a-InGaZnO4, O atom (bonded to 1 In, 1 Ga and 1 Zn; 3.28 Å from the defect) at an O vacancy holding one H (charge +1; as H on metal; the missing O was bonded to 1 In, 2 Ga and 1 Zn; nearest metals Ga at 1.9 Å, Zn at 2.1 Å, In at 2.3 Å, Ga at 2.5 Å and Ga at 2.9 Å)
functional: r2SCAN
remark: not checked against measurements; a learned potential made the glass; without the cell's charged background, about 0.2 eV higher per unit of positive charge; with the core hole its sign may differ
initial-state ΔBE(O 1s) vs. the O mean in the defect-free film: -0.30 eV
initial-state chemical shift of the O 1s XPS binding energy from the same atom's defect-free value: -0.13 eV